SnGe5Se5Te (space group P3m1), neutral Sn vacancy, 48-atom cell, from the pure elements; optPBE-vdW (remark: doubtful: it includes the strain energy of another functional's geometry); E_f: 0.24 eV
Cd5ZnSe5Te (space group P3), neutral Te_Cd defect (site 2 of 3), 36-atom host supercell, chemical potentials taken from the elemental phases; optB88-vdW (remark: doubtful: it includes the strain energy of another functional's geometry); E_f: 2.93 eV
dilithium sulfate (space group Cmcm), neutral Li_S defect, 42-atom host supercell, chemical potentials taken from the elemental phases; r2SCAN+rVV10 (remark: doubtful: it includes the strain energy of another functional's geometry); E_f: 10.47 eV
ScTiCu4In2 (space group P4/mmm), neutral V_In defect (site 1 of 2), 32-atom host supercell, chemical potentials taken from the elemental phases; SevenNet-l3i5 (machine-learned potential); E_f: 1.65 eV
Cd6SSe4Te (space group Cm), neutral V_Cd defect (site 2 of 6), 36-atom host supercell, chemical potentials taken from the elemental phases; PET-OMAD-S (machine-learned potential); E_f: 2.75 eV
AlB2-type hafnium diboride, neutral O_i defect, supercell of 24 atoms, under hafnium-rich conditions; SCAN (remark: doubtful: it includes the strain energy of another functional's geometry); E_f: 1.78 eV
NbBSe (space group R-3m), neutral Se vacancy, 24-atom cell, from the pure elements; r2SCAN+D3(BJ); E_f: 2.58 eV
RhNiZn2 (space group Fm-3m), neutral V_Zn defect, 32-atom host supercell, chemical potentials taken from the elemental phases; r2SCAN meta-GGA; E_f: 2.66 eV
In6P2AsSb3 (space group Pm), neutral Sb_In defect (site 1 of 6), 24-atom host supercell, chemical potentials taken from the elemental phases; N12 (remark: doubtful: it includes the strain energy of another functional's geometry); E_f: 1.10 eV
SrZn3Ga2 (space group P6/mmm), neutral V_Sr defect, 36-atom host supercell, chemical potentials taken from the elemental phases; DFT (PBEsol) (remark: doubtful); E_f: 2.21 eV
Sc4SnBiN2 (space group P-6m2), neutral Sn_Sc defect (site 1 of 2), 32-atom host supercell, chemical potentials taken from the elemental phases; SevenNet-l3i5 (machine-learned potential); E_f: 3.69 eV
zinc diarsenide (space group I4122), neutral H_i defect, supercell of 24 atoms, under zinc-rich conditions; DFT (PBEsol) (remark: doubtful); E_f: 0.97 eV
double perovskite Ba2LuBiO6, neutral V_O defect, 30-atom host supercell, chemical potentials taken from the elemental phases; DFT-LDA (remark: doubtful: it includes the strain energy of another functional's geometry); E_f: 2.70 eV
ordered Cd0.375Hg0.25Zn0.375S (space group P3m1), neutral V_S defect (site 6 of 8), 48-atom host supercell, chemical potentials taken from the elemental phases; WC (remark: doubtful: it includes the strain energy of another functional's geometry); E_f: 3.89 eV
ordered Ge0.7Si0.3 (space group Cm), neutral Si_Ge defect (site 4 of 7), supercell of 30 atoms, under silicon-rich conditions; r2SCAN meta-GGA; E_f: 0.02 eV
LaCuO3 (space group P21/c), neutral V_Cu defect, 40-atom host supercell, chemical potentials taken from the elemental phases; r2SCAN meta-GGA; E_f: 4.82 eV
rocksalt silver monobromide, neutral V_Br defect, supercell of 32 atoms, under bromine-rich conditions; optB88-vdW (remark: doubtful: it includes the strain energy of another functional's geometry); E_f: 2.01 eV
Ba2Sr7 (space group P-3m1), neutral V_Sr defect (next to 3 Ba and 5 Sr), supercell of 36 atoms, under barium-rich conditions; r2SCAN+rVV10 (remark: doubtful: it includes the strain energy of another functional's geometry); E_f: 1.02 eV
ordered MgGa1.5Al0.5O4 (space group C2/m), neutral V_O defect (next to 1 Al, 1 Ga and 2 Mg), 28-atom host supercell, chemical potentials taken from the elemental phases; MACE-MPA-0+D3(BJ) (machine-learned potential); E_f: 5.76 eV
NbW3SSe7 (space group Pm), neutral V_W defect (site 1 of 3), 24-atom host supercell, chemical potentials taken from the elemental phases; r2SCAN+rVV10 (remark: doubtful: the cell, or its vacuum, may be too small for this result); E_f: 3.73 eV
SrRhO6At (space group P312), neutral At_i defect, 27-atom host supercell, chemical potentials taken from the elemental phases; PET-MAD-S 1.6+D3(BJ) (machine-learned potential); E_f: 3.58 eV
ordered Ga0.625Al0.375As0.25Sb0.75 (space group Pm), neutral V_Al defect (next to 4 Sb), 32-atom host supercell, chemical potentials taken from the elemental phases; SOGGA (remark: doubtful); E_f: 1.60 eV
RuNi6Zn (space group P4/mmm), neutral V_Zn defect, 32-atom host supercell, chemical potentials taken from the elemental phases; MS-B86bl (remark: doubtful: it includes the strain energy of another functional's geometry); E_f: 1.65 eV
VHf4TaC6 (space group P1), neutral Hf vacancy (site 4 of 4), 36-atom cell, from the pure elements; mBEEF (remark: doubtful: it includes the strain energy of another functional's geometry); E_f: 7.71 eV